Simulation summary

compound	space group	functional	result
Ba2NiIrSi2	P-4m2, tetragonal	r2SCAN+rVV10	density of states at the Fermi energy including spin-orbit interaction 0.44 per eV per atom
CaCuSn2	Immm, orthorhombic	DFT-r2SCAN	density of states at the Fermi energy including spin-orbit interaction 0.29 per eV per atom
Hf6NiRh5	Immm, orthorhombic	DFT-r2SCAN	density of states at the Fermi energy including spin-orbit interaction 0.64 per eV per atom; cohesive energy with SOC 6.39 eV per atom
Tl5USe4	C2/m, monoclinic	r2SCAN+rVV10	density of states at the Fermi energy including spin-orbit interaction 0.37 per eV per atom
NbV3Te8	Cm, monoclinic	r2SCAN+rVV10	density of states at the Fermi energy including spin-orbit interaction 0.33 per eV per atom
La12Ni6Bi	Im-3, cubic	DFT-r2SCAN	density of states at the Fermi energy including spin-orbit interaction 1.18 per eV per atom
Zr2PI2	P-3m1, trigonal	r2SCAN+rVV10	density of states at the Fermi energy including spin-orbit interaction 0.23 per eV per atom
Fe2Ni5Pt5	C2/m, monoclinic	DFT-r2SCAN	density of states at the Fermi energy including spin-orbit interaction 0.75 per eV per atom; cohesive energy with SOC 4.99 eV per atom
Cu4Au3Zn4	Immm	DFT-r2SCAN	density of states at the Fermi energy including spin-orbit interaction 0.25 per eV per atom
ScIr2B2	I4/mmm	DFT-r2SCAN	density of states at the Fermi energy including spin-orbit interaction 0.36 per eV per atom; cohesive energy with SOC 6.59 eV per atom
Ta3Mo2Ir	P4/mmm, tetragonal	DFT-r2SCAN	density of states at the Fermi energy including spin-orbit interaction 0.63 per eV per atom
RbPtUSe3	Cmcm, orthorhombic	r2SCAN+rVV10	density of states at the Fermi energy including spin-orbit interaction 0.46 per eV per atom
Pd4Pt5Ga4	I4/m, tetragonal	DFT-r2SCAN	density of states at the Fermi energy including spin-orbit interaction 0.36 per eV per atom
SrPt2Bi2	P21/m	r2SCAN+rVV10	density of states at the Fermi energy including spin-orbit interaction 0.42 per eV per atom
ScMgAu2Al2	P-3m1, trigonal	DFT-r2SCAN	density of states at the Fermi energy including spin-orbit interaction 0.36 per eV per atom
MnAu4Sn	P4/mmm	DFT-r2SCAN	density of states at the Fermi energy including spin-orbit interaction 0.30 per eV per atom
Ta2V3B6	Cmmm, orthorhombic	DFT-r2SCAN	density of states at the Fermi energy including spin-orbit interaction 0.33 per eV per atom; cohesive energy with SOC 6.84 eV per atom
WMnNi6	P4/mmm, tetragonal	DFT-r2SCAN	density of states at the Fermi energy including spin-orbit interaction 0.29 per eV per atom; cohesive energy with SOC 4.88 eV per atom
BaPt2BiAs	P21/m, monoclinic	DFT-r2SCAN	density of states at the Fermi energy including spin-orbit interaction 0.61 per eV per atom
CaPd7Sb2	I4/mmm	DFT-r2SCAN	density of states at the Fermi energy including spin-orbit interaction 0.34 per eV per atom
Sr2Ir3	Cmce, orthorhombic	DFT-r2SCAN	density of states at the Fermi energy including spin-orbit interaction 0.59 per eV per atom
La2NiRhSn4	Amm2	DFT-r2SCAN	density of states at the Fermi energy including spin-orbit interaction 0.46 per eV per atom
Dy2Y2BICl4	C2/m	r2SCAN+rVV10	density of states at the Fermi energy including spin-orbit interaction 0.37 per eV per atom
NiRhAu2	P4mm, tetragonal	DFT-r2SCAN	density of states at the Fermi energy including spin-orbit interaction 0.61 per eV per atom